Calculated properties

Task: estimate the r2SCAN meta-GGA result for tungsten interstitial in amorphous Si3N4 (total cell charge +3, mean over cells of the lowest-energy site) (remark: a learned potential made the glass; the guest binds to a flaw of the glass in some cells).
Answer: atoms-in-molecules (AIM) charge on W 1.85 e and M_tot 1 μ_B

Q: What does r2SCAN on r2SCAN+rVV10 geometries give for a surface W atom (bonded to H, O and 10 W, and to O of the adsorbate; 1.1 Å below the adsorbate-free surface's top heavy atom) beside the adsorbed product of the step H2O → OH* + H* (H2O dissociates at a bond to H) on W(110)-(2×1) with 0.5 ML of O in threefold hollow sites (adsorbate coverage of 0.88 per nm²) (remark: the product may have lower forms)?
A: The Q_Bader of W (ground state) is 0.72 e and the Bader charge of W with the core hole (hole charge included) is 0.17 e.

Task: estimate the r2SCAN on r2SCAN+rVV10 geometries result for a W atom (in F5W; bonded to 5 F, and to O of the surface) of the adsorbed product of the step O-H* + WF6 → O-WF5* + HF on (OH + H)/Si0.5Ge0.5(100) (Si–OH and Ge–H on each dimer, alternate sides of the row) (adsorbate coverage of 0.82 per nm²) (remark: one random arrangement of the alloy; the product may have lower forms; less sure, as electrons probably drifted into a level that the hole pulls down).
Answer: Bader charge of W with the core hole (hole charge included) 3.03 e and change in adsorbate Bader electron population from the ground state to the core-hole state (overestimates electron transfer) 0.91